Simulation summary

Crystal & Space group & Case & Theory & Result \\
\hline
MoReS4 & Cm & two-dimensional structure, 1-layer & DFT (PBE) & density of states N(E) averaged over approximately E_F ± 0.2 eV 0.521 states/eV per atom \\
Cu & Fm-3m & - & DFT-LDA & density of states N(E) averaged over approximately E_F ± 0.2 eV 0.284 states/eV per atom; Fermi-surface average of v_F 11.76 10⁵ m/s \\